fluorinated monoclinic HfO<sub>2</sub>(-111) surface at a F coverage of 18.3 nm⁻², ligand transfer F* + AlCl2(CH3) → Cl* + AlFCl(CH3), which hands Cl to a top Hf atom (originally bonded to 5 F and 3 O), surface unit cell of 1.31 nm² | r2SCAN+rVV10 (remark: other bonds change too; the starting site has a lower form; the surface is metastable, as it has a lower form) | change in zero-point energy from the adsorbed state to the transition state -0.01 eV | ΔZPE‡ (separated reactants → TS) 0.04 eV | zero-point vibrational energy correction to the overall reaction energy, separated reactants to separated products 0.01 eV
clean (001) surface of anatase TiO<sub>2</sub>, etch step CCl4(g) → CCl3 (near the surface, with no covalent bond to it) + Cl (on 1 Ti), with the surface's Ti-O and Ti-O parted, where the CCl3 is held as a cation (CCl4 breaking its C-Cl bond), surface unit cell of 1.28 nm² | r2SCAN+rVV10 (remark: the saddle may be that of another motion; the surface is metastable, as it has a lower form) | change in zero-point energy from the adsorbed state to the transition state 0.01 eV | ΔZPE‡ (separated reactants → TS) 0.03 eV
Si(100)-(2×1), with one I on each dimer atom, etch step (*Si)2(*SiI)SiI + NH3(g) → (*Si)2(*SiI)Si(NH2) + HI(g) (NH3 replacing I), 1.18 nm² cell | r2SCAN+rVV10 (remark: includes the strain of a crowded layer) | vibrational zero-point correction to ΔE‡ with respect to the pre-reaction adsorption complex 0.10 eV | zero-point correction to the barrier measured from the separated reactants 0.12 eV | ZPE(adsorbed reactant state) − ZPE(separated reactants) 0.02 eV | zero-point contribution to ΔE<sub>rxn</sub> from separated reactants to separated products -0.11 eV
alpha-AlF<sub>3</sub> (01-12), 5-fold coordinated site, ligand transfer F* + AlCl(CH3)2 → Cl* + AlF(CH3)2, which hands Cl to a top Al atom (originally bonded to 5 F; already with 1 Cl in place of as many F), surface unit cell of 1.92 nm² | r2SCAN+rVV10 (remark: other bonds change too; the saddle covers only part of the step; the saddle may be that of another motion) | zero-point energy correction to the activation barrier, measured from the initial state of the path -0.02 eV | ΔZPE‡ (separated reactants → TS) 0.06 eV
Si0.5Ge0.5(100)-(2×1), with one H on each dimer atom, etch step (*Ge)(*Si)Si(OH)2 + H2O(g) + H2O(g) → (*Ge)Si(OH)3 + *SiH + H2O(g) (H2O breaking the Si-Si back bond, with a second H2O as the proton's relay; once the site has reacted with 1 H2O), at the Si that starts bonded to O at 1.64, O at 1.65, Si at 2.36 and Ge at 2.41 Å, whose 2.36 Å bond breaks, 1.22 nm² cell | r2SCAN+rVV10 (remark: one random arrangement of the alloy; other bonds change too; the relay never takes the proton) | vibrational zero-point correction to ΔE‡ with respect to the pre-reaction adsorption complex -0.04 eV | zero-point correction to the barrier measured from the separated reactants 0.16 eV
β-Si3N4(0001) with 6.0 NH2 and 6.0 NH per nm², etch step (*N)2(*NH)Si(SH) + HF(g) + H2O(g) → (*N)2(*NH)SiF + H2O(g) + H2S(g) (HF replacing SH, with H2O as the proton's relay), 1.50 nm² cell | r2SCAN+rVV10 | vibrational zero-point correction to ΔE‡ with respect to the pre-reaction adsorption complex -0.01 eV | ZPVE correction to ΔE<sub>coads</sub> of the two molecules in the pre-reaction state 0.16 eV
slab of Ge(111) whose top-layer atoms are each capped with one H, etch step (*Ge)3Ge(OH) + H2O(g) + NH3(g) → (*Ge)2Ge(OH)2 + *GeH + NH3(g) (H2O breaking the Ge-Ge back bond, with NH3 as the proton's relay), 1.25 nm² supercell | r2SCAN+rVV10 | vibrational zero-point correction to ΔE‡ with respect to the pre-reaction adsorption complex -0.14 eV | zero-point correction to the barrier measured from the separated reactants 0.03 eV | ZPVE correction to ΔE<sub>coads</sub> of the two molecules in the pre-reaction state 0.17 eV | zero-point contribution to ΔE<sub>rxn</sub> from separated reactants to separated products -0.03 eV
bare InN(0001)-2×2 surface with In adatoms, reaction Si2H6(g) → SiH3* + SiH3* (dissociative adsorption; SiH3 goes to the In adatom and SiH3 to the In rest atom) at an adatom and the nearest rest atom (bare In and bare In), surface cell area 1.30 nm² | r2SCAN+rVV10 (remark: its electronic state is in doubt; the surface has already gained unpaired spins) | ΔE<sub>ZPE</sub> of the intrinsic activation barrier (adsorbed state → TS) -0.11 eV | change in the pre-reaction adsorption energy on including ZPE 0.01 eV
H-covered AlN(0001)-(2×2) surface with N adatoms, reaction GeH4(g) + H* → GeH3* + H2(g) (exchange with a surface group; the molecule's H atom bonds to the surface group's H atom, and the rest of the molecule stays on the surface) at a surface N adatom, surface cell area 1.00 nm² | r2SCAN+rVV10 | ΔE<sub>ZPE</sub> of the intrinsic activation barrier (adsorbed state → TS) -0.08 eV | difference in zero-point energy between the transition state and the separated reactants -0.06 eV | change in the pre-reaction adsorption energy on including ZPE 0.03 eV
hexagonal wurtzite ZnO(0001) surface hydroxylated with 5.6 bridge-bonded OH per nm², reaction O-In(acac)2* + H2O → O-In(OH)(acac)* + Hacac (co-reactant's ligand exchange; following O-H* + In(acac)3 → O-In(acac)2* + Hacac; the grafted In is bonded to one O and one OH of the surface), surface cell area 1.08 nm² | r2SCAN+rVV10 (remark: the polar slab has an unscreened field) | ZPVE correction to the energy barrier, referenced to an intermediate -0.05 eV | difference in zero-point energy between the transition state and the separated reactants 0.09 eV | change in the pre-reaction adsorption energy on including ZPE 0.15 eV | zero-point vibrational energy (ZPVE) correction to the reaction energy between separated reactants and separated products 0.08 eV
β2 phase of the otherwise clean InAs(001)-(2×4) surface, reaction H* + H* → H2(g) (recombinative desorption) at a threefold atom at the trench's edge and the dimer atom that it bears (In-H and As-H), surface cell area 2.96 nm² | r2SCAN+rVV10 | zero-point vibrational energy correction to the barrier height -0.09 eV | ΔZPE of reaction (to separated products) -0.10 eV
SiO<sub>2</sub>(101) (α-cristobalite, 4.9 single silanols/nm²), reaction O-H* + Al2Me6 → O-Al2Me5* + CH4 (first ligand exchange), 1.63 nm² surface cell | r2SCAN+rVV10 | ΔZPE‡ relative to the adsorbed pre-reaction complex -0.02 eV | zero-point vibrational energy (ZPVE) correction to the transition state energy with respect to the isolated reactants -0.01 eV | vibrational zero-point contribution to the adsorption energy ΔE<sub>ads</sub> in the pre-reaction complex 0.01 eV | change in zero-point energy from isolated reactants to isolated products -0.02 eV